DFT results

When altaite (PbTe) is calculated with r²SCAN, the frequency of the highest optical mode at Γ in the computed cell is 71.10 cm^-1.
When Pa2SO3 in Pn-3m is calculated with MACE-MPA-0 (machine-learned potential), the frequency of the highest optical mode at Γ in the computed cell is 373.8 cm^-1.
When tetragonal ordered Ba0.5Sr0.5Te in #123 is calculated with PBE, the frequency of the highest optical mode at Γ in the computed cell is 112.1 cm^-1 and the formation energy referenced to the Fm-3m phases of BaTe and SrTe is 20.20 meV/atom.
We ran PBE on orthorhombic ZrHf2SiO8 in #47 and found that its frequency of the highest optical mode at Γ in the computed cell is 854.8 cm^-1.
When triclinic ordered Al0.25In0.75Se in #1 is calculated with rVV10, the frequency of the highest optical mode at Γ in the computed cell is 299.6 cm^-1.
When cubic Cs3SF in #221 is calculated with RPBE, the frequency of the highest optical mode at Γ in the computed cell is 214.9 cm^-1.
When orthorhombic HfZrTaNb2N5 in #44 is calculated with SevenNet-0 (machine-learned potential), the frequency of the highest optical mode at Γ in the computed cell is 506.7 cm^-1.
We ran PET-OMat-S (machine-learned potential) on CoRuPt2Ni4Si8 in Cm and found that its frequency of the highest optical mode at Γ in the computed cell is 430.3 cm^-1 and its formation energy referenced to the Pm phases of CoPtNi2Si4 and RuPtNi2Si4 is 5.824 meV/atom.
We ran GFN1-xTB (tight binding) on Si3Ge in P-4m2 and found that its frequency of the highest optical mode at Γ in the computed cell is 435.3 cm^-1 and its mixing energy relative to Ge and Si in the Fd-3m structure is -71.61 meV/atom.
When orthorhombic SrCaCu3O5 in #44 is calculated with MACE-MPA-0 (machine-learned potential), the frequency of the highest optical mode at Γ in the computed cell is 524.1 cm^-1.
When rhombohedral ordered In0.5Ga1.5O3 in #146 is calculated with PBEsol, the frequency of the highest optical mode at Γ in the computed cell is 648.6 cm^-1 and the formation energy referenced to the R-3c phases of In2O3 and Ga2O3 is 21.35 meV/atom.
When Zn2STe in P3m1 is calculated with PBE, the frequency of the highest optical mode at Γ in the computed cell is 284.5 cm^-1.